Simulation summary

Formula & Space group & System & Functional & Remark & Result \\
\hline
O7P2RbY & P2_1/c & - & r²SCAN & - & ε∞ (r2SCAN) 2.45 \\
calcite-type BO3V & - & - & r²SCAN+U & - & Gibbs free energy of OH adsorption 0.32 eV; oxygen evolution overpotential η 1.57 V; Gibbs free energy change for converting adsorbed OH to adsorbed O 0.61 eV \\
GaNb2Ni3 (0001) surface & P6_3/mmc & - & r²SCAN & on (0001), with the saddle 0.59 eV below the gas & ΔE‡_diss from H2S(g) (r²SCAN) 0.00 eV \\
ZrNb3C & Pnma & - & LDA & - & atomic volume 15.4 Å³ per atom \\
IrNiO4 (0 1 0) surface & P2/c & - & r²SCAN & - & E_vac − EF 5.94 eV \\
H2RhTa2 & I4/mmm & - & r²SCAN & - & G 92 GPa; Young's modulus 243 GPa \\
TaBSe & R-3m & - & r²SCAN+D4 & - & E_f -0.89 eV/atom \\
Lu2O7Pb2 & Fd-3m & - & r²SCAN & - & D_calc 9.89 g/cm3; energy above the lowest-energy combination of other phases 53 meV/atom; E_coh per atom 5.36 eV/atom \\
Al4Fe3Mn & I4/mmm & - & r²SCAN & - & mean specific surface energy of the Wulff polyhedron 1.783 J m⁻²; Wulff area ratio A_{hkl}/A_total for the dominant form 47 %; flatness of the Wulff construction 1.05; degree of elongation of the equilibrium particle shape 1; sphericity Ψ of the equilibrium particle shape 0.95; formation energy of a 5 nm nanoparticle -0.025 eV/atom \\
GaNdZn (10-13) surface & P6_3mc & - & r²SCAN & - & surface energy per unit area 1.24 J m⁻² \\
In3Rh (0 0 1) surface & P4_2/mnm & - & RPBE & - & surface energy per unit area 0.57 J m⁻² \\
AgCuCdSiSe4 & I-4 & - & the study of doping limits (r²SCAN+rVV10, against HSE06's band edges) & - & n-type doping limit below the conduction band minimum 0.88 eV \\
AlGaMgS4 & I-4 & - & r²SCAN & - & G 24 GPa; Young's modulus 61 GPa \\
CdZnSe2 & I-42d & - & the study of doping limits (r²SCAN, against HSE06's band edges) & - & n-type doping limit below the conduction band minimum -0.606 eV; VBM-referenced Fermi energy at the hole-doping limit -0.29 eV \\
Se3Sn2 (0001) surface & P-3m1 & - & r²SCAN & - & r2SCAN E_ads(CO2, molecular) -0.07 eV \\
Pb7Al16SbTe32 & I422 & - & HSEsol & - & D_calc 5.88 g/cm3; energy above the lowest-energy combination of other phases 31 meV/atom \\
Ge3Hf5 & I4/mcm & - & r²SCAN & - & mean formation energy of a set of vacancies 1.68 eV \\
CdCu2GeS2Se2 & Pmn2_1 & - & r²SCAN & - & total magnetic moment per atom 0.00 μ_B/atom \\
CeCoSi & P4/nmm & - & r²SCAN & - & current spin polarisation (positive for majority spin) -34 %; ωp,min over all directions 2.28 eV; free-carrier plasma frequency along the direction where it is highest 3.29 eV; ρλ 17.2 10⁻¹⁶ Ω m²; best-axis resistivity scaling figure of merit ρ0 × λ 14.2 10⁻¹⁶ Ω m²; ρλ figure of merit along the least favorable axis 29.8 10⁻¹⁶ Ω m² \\
Ge2Pt (1 1 0) surface & Pnnm & - & r²SCAN & - & E_vac − EF 4.44 eV \\
sulvanite-type Cu3Te4V & - & Va_Cu[0] defect, in the copper-rich limit & r²SCAN+rVV10 & - & formation energy 0.81 eV \\
GaPZr4 (2 1 1) surface & P4/mcc & - & r²SCAN+rVV10 & - & surface energy per unit area 2.07 J m⁻² \\
BaGe2P2 & P4_2mc & - & r²SCAN+rVV10 & - & calculated minimum direct energy gap 0.88 eV \\
AsO48Rh8Sr16Ta7 (1 0 1) surface & I4/m & - & r²SCAN & - & surface energy per unit area 1.67 J m⁻² \\